Simulation summary

r2SCAN run on SnGe₅ (P6₃mc), phosphorus-for-germanium substitution (P_Ge) (site 4 of 5), 1 out of 40 (remark: doubtful: the moment doesn't fit the electron count, so bands are partly filled on this k-mesh) finished: computed gap between filled and empty levels = 0.000 eV
PBEsol+DMFT run on LaFe (R-3m), (11-20) surface, 5.9 Å film finished: computed band gap = 0.0 eV
PBEsol run on In₂CoHf₆ (P6̄2m) finished: energy of formation = -0.3 eV per atom
HSE06 run on ZrPdSi (P31m), Al substituting for Si (next to 6 Pd and 3 Zr), 1 in 9 finished: substitution energy = 0.6 eV
PBEsol run on Ga₂NiBa (Cmcm), (001) surface plane, 14.1 Å thick film finished: surface energy = 1.0 J/m²
PET-OMAD-S (machine-learned potential) run on Sc₄CNSeS (P2/m) finished: volume = 15 Å³ per atom
GAM run on Al₂AuPtLa (P4/nmm), (100) surface plane, 4.4 Å thick film finished: work function = 3.2 eV
mBEEF run on Ni₂ZrSi₂ (I4/mmm), silver-for-nickel substitution (Ag_Ni), 1 out of 10 (remark: doubtful: it includes the strain energy of another functional's geometry) finished: substitution energy = 2.0 eV